r2SCAN+rVV10 run on otherwise clean Ge(001)-2×1, reaction I* + H* → HI(g) (recombinative desorption) at the two atoms of one dimer (Ge-I and Sn-H), 2.56 nm² cell (remark: this method missed its lab check on barriers) finished: activation energy Ea = 1.41 eV, ΔE‡_rev (adsorbed products) = 0.03 eV, Ea,overall incl. desorption (largest energy increase from any state to a later one) = 1.90 eV
ωB97M-V/SMD//B3LYP-D4 run on aqueous-phase reaction of the OH⁻ anion with the cyclic silicon nitride cluster SiF2NH(SiH2NH) that breaks the Si–N bond of SiF2-NH, with 3 extra explicit water molecules and 1 M etchant, via an associative route other than the lowest route identified (remark: this method missed its lab check; ωB97M-V's Si-N barriers are far below those from measured etch rates) finished: effective activation Gibbs energy at 25 °C (maximum rise above the lowest preceding minimum, reactants included) = 38.7 kJ/mol
PBEsol run on Sc,Mo-codoped polar orthorhombic HfO2 (Pca2₁) with 6.25% Sc and 3.12% Mo on the cation sites, fully relaxed, single Hf29Sc2MoO64 SQS (remark: not checked against measurements) finished: average ion-clamped dielectric constant ε∞ = 5.30
DD-PBE0 on HSE06 geometries run on monoclinic O2Zr, pair made of fluorine in an interstitial position and a gallium-on-zirconium substitution, charge state -1, total spin 1/2, approximate point group C1 (remark: this charge is never the stable one) finished: integrated spin density summed over all F sites = 0.00 electrons, integrated spin density summed over all Ga sites = 0.00 electrons, integrated spin density summed over all O sites = 1.04 electrons, integrated spin density summed over all Zr sites = -0.04 electrons
PBEsol on HSE06 geometries run on 4H-CSi, pair made of an aluminum-on-silicon substitution and an aluminum-on-silicon substitution, 4H polytype, charge -1, spin 1/2, on the hexagonal site of Si and the hexagonal site of Si, about Cs symmetry, nucleus: Si with 4 C at 1.83 to 1.90 Å, 1.83 Å from the atom with the most spin, mean of 2 alike (remark: the isotropic part lacks core polarization) finished: isotropic hyperfine constant a(²⁹Si) = 11.3 MHz, ²⁹Si anisotropic hyperfine parameter b (with A∥ = a + 2b) = 0.00 MHz
rev-vdW-DF2 run on MoOF4 adsorbed on Mo(110) precovered with 23.2 B per nm², 1.12 nm² cell finished: Bader charge on the adsorbate (net) = -0.62 e, adsorption-induced work function shift Δφ = 0.13 eV
PBEsol on r2SCAN geometries run on Cu in Fm-3m, Rh on Cu's site (remark: not checked against measurements) finished: Rh defect formation energy (reference: elemental bulk Rh) = 0.06 eV
G0W0@ωB97X-D3(BJ)//ωB97X-D3(BJ) run on gaseous RuI2(CO)4, name: tetracarbonyldiiodoruthenium (remark: not checked against measurements) finished: binding energy of occupied level 7 counted down from the HOMO, degenerate levels counted once = 11.3 eV, binding energy of occupied level 8 counted down from the HOMO, degenerate levels counted once = 11.5 eV, binding energy of occupied level 9 counted down from the HOMO, degenerate levels counted once = 15.6 eV, binding energy of occupied level 10 counted down from the HOMO, degenerate levels counted once = 17.0 eV, binding energy of occupied level 11 counted down from the HOMO, degenerate levels counted once = 17.4 eV, binding energy of occupied level 12 counted down from the HOMO, degenerate levels counted once = 17.7 eV
ωB97X-D3(BJ) run on transition state of the gas-phase reaction HfCp2Cl2 + cyclo[NHSiH2NHSiH2] → Hf(NHSiH2NHSiH2(cyclo[CHCHCHCHCH]))CpCl2, singlet path; second reactant: a molecular model of a silazane ring of two Si; surface modeled: silicon nitride (remark: another of the model's groups binds in the highest saddle, which may lie too low) finished: length of the extra hafnium-silicon bond connecting the two reaction partners = 2.95 Å, Mayer bond order of the additional Hf–Si bond between the two reactants = 0.24, length of the extra hafnium-hydrogen bond connecting the two reaction partners = 2.16 Å, Mayer bond order of the additional Hf–H bond between the two reactants = 0.24, length of the extra carbon-silicon bond connecting the two reaction partners = 2.43 Å
ωB97X-D3(BJ) run on transition state for the gas-phase ligand-exchange reaction Rh(CH2CHCH2)3 + TiCl4 → Rh(CH2CHCH2)2Cl + Ti(CH2CHCH2)Cl3, 2-step reaction in the singlet state, step 2 finished: Ti-C bond distance (bond that forms during the reaction) = 2.03 Å, Ti–C Mayer BO (bond made in the reaction) = 1.15
r2SCAN run on an extra Ir atom in hydrogenated amorphous silicon carbide (SiC:H) with 42% H, charge 0, mean over cells (remark: not checked against measurements; the glass is a bond-switching model; a lower path may be missing; charge or spin leaves the guest in some cells) finished: migration barrier over 10 Å from the lowest-energy site = 4.00 eV
rev-vdW-DF2 run on bare W(110), band of the rock of CH2 bonded to C and Ru (mixed with the rock of CH3 bonded to C; twist of CH2 bonded to C and Ru; the lower in wavenumber of 2 such; one mode per cell) at the reacting site after the step Ru(dmbd)(CO)3 → Ru(dmbd)(CO)2* + CO* (dmbd = 2,3-dimethylbutadiene), 1.1 nm² cell (remark: such values missed their lab check in r2SCAN+rVV10; the product may have lower forms) finished: ν̃_harm = 966 cm-1
r2SCAN run on 2H-S2W, pair made of a missing sulfur atom and a molybdenum-on-tungsten substitution, 2H polytype, at the measured lattice, charge 0, atom: S with 2 W at 2.36 Å and 1 Mo at 2.37 Å, 2.4 Å from the defect finished: ground-state Bader charge of S = -0.67 e, shift in the QTAIM atomic charge of S from its value in the defect-free crystal = 0.01 e
G0W0@r2SCAN + r2SCAN relaxation energies run on ordered AlSb0.125As0.875 in #216, rhodium-on-aluminum substitution, ordered alloy, 16e Wyckoff site, mixed As3Sb1 coordination shell, average bond length 2.49 Å (remark: less sure for a partly filled d or f shell; not converged with the cell's size; not checked against measurements) finished: E(0/+1) - E_VBM = 0.70 eV, E(-1/0) - E_VBM = 1.41 eV
optB88-vdW//rev-vdW-DF2 run on BH2* on O-precovered Ru(0001), 11.8 O nm⁻², periodic surface cell of 1.02 square nanometres (remark: the same calculation in rev-vdW-DF2 missed its lab check on clean surfaces) finished: formation energy referenced to gas-phase BH3 and H2 = -1.20 eV, coverage-induced change in adsorption energy from the clean surface (positive if weaker) = 0.89 eV
DD-r2SCAN run on β-Si3N4 in P63/m, C on Si's site next to C on Si's site, net spin 0 μB at charge 0 and 1 μB at charge -1, in a metastable form at charge 0 (remark: one charge is never the lowest (negative U); the pair isn't bound at some charges; such barriers missed their lab check, and real ones can be far lower) finished: activation barrier for capture of an electron at charge 0, Marcus model = 1.74 eV, hole capture barrier Eb (classical, CCD, initial charge state q = -1) = 1.55 eV, nonradiative hole capture barrier in the Marcus approximation, charge state -1 before capture = 1.45 eV